Simulation summary

Calculations on LiSrP (P-6m2, no. 187) (+2.4% biaxial strain in the (11-20) plane) with AM05 yield a calculated band gap of 0.6 eV. Calculations on SrPt3O6 (Cmmm, no. 65) with HSE06 yield a calculated band gap of 0.9 eV. Calculations on Sr2GeSe3 (P-3m1, no. 164) (on the lattice of Sr2SnSe3) with HSE06 yield a calculated band gap of 2.1 eV. With r²SCAN, we obtain for K2InH5 (P4/mmm, no. 123) a calculated band gap of 1.6 eV. With HSE06+D3(BJ), we obtain for BiSbSeTe2 (P2/m, no. 10) (+1.5% uniaxial strain along [010], other dimensions held) a calculated band gap of 0.2 eV. Calculations on SrPdH4 (Immm, no. 71) (+4.5% shear strain between [001] and [100]) with GW (G₀W₀@PBEsol) yield a calculated band gap of 2.8 eV. With HSEsol, we obtain for Th2N2BrCl (P4mm) a calculated band gap of 3.6 eV. With r²SCAN, we obtain for B4PAsSb2 (R3m, no. 160) (-1% uniaxial strain along [11-20]) a calculated band gap of 0.5 eV. With HSE06, we obtain for In3O4I (P4/mmm, no. 123) a calculated band gap of 0.8 eV. With optB88-vdW, we obtain for TaMoSiC3 (P3m1, no. 156) a calculated band gap of 0.0 eV. With HSE06, we obtain for BaAgSbSe3 (P21/m, no. 11) a calculated band gap of 1.3 eV. Calculations on SrHSI (P63mc, no. 186) (on the lattice of SrHSBr) with GGA-PBEsol (remark: doubtful: it relaxed to a cell whose proportions differ from the given one's by over 8%) yield a calculated band gap of 3.6 eV.